Calculated properties

| compound | space group | system | method | remark | result |
|---|---|---|---|---|---|
| tetragonal TiSrO₃ | I4/mcm, #140 | Cd(Ti), charge -1, spin 1/2, about C1 symmetry, nucleus: Sr with 11 O at 2.45 to 2.96 Å, 2.81 Å from the atom with the most spin | hybrid DFT (HSE06) | this charge is never the stable one; some of the distortion may be the host's own; the isotropic part lacks core polarization | strontium-87 Fermi-contact hyperfine coupling 3.79 MHz; ⁸⁷Sr anisotropic hyperfine coupling b (A∥ = a + 2b) -0.17 MHz |
| oxygen-deficient m-ZrO₂, S.G. P21/c, 1.56% of the oxygen sublattice vacant without charge compensation | - | Zr₃₂O₆₃ cell, energetically most favorable orientation of this phase when held to the polar phase's (001) plane at +2% equibiaxial strain | HSE06 on r²SCAN+rVV10 geometries | not checked against measurements | theoretical band gap (counting any defect levels) 2.25 eV |
| clean CoSi₂(111) with the surface stacking sequence Si/Co/Si | - | Cl atom (in Cl3Nb; bonded to Nb) of reacted NbCl5 (split into Cl3Nb (on Co and Si) and 2 × Cl (on Si)), adsorbed at an areal density of 0.91/nm² | PBEsol ΔSCF on r²SCAN+rVV10 geometries | its lab check passed, but had no case like this; other products may be lower | binding energy of the Cl 2p3/2 photoemission line (zero at the Fermi level, calibrated using one measured line) 197.77 eV |
| amorphous GeSe | - | reaction Ge-Ge + H2S → Ge-SH + H-Ge of one molecule with one Ge-Ge bond, at one 2.6 Å bond picked as typical, with the attacked Ge bonded to 3 Se and 1 Ge, and the leaving Ge to 2 Se and 1 Ge at angles of 94° and 103° to the bond | r²SCAN+rVV10 | this method missed its lab check on reaction energies; a learned potential made the glass; the attacked bond doesn't fully break | reaction energy relative to the gas-phase molecule and the pristine glass (negative = exothermic) 1.40 eV |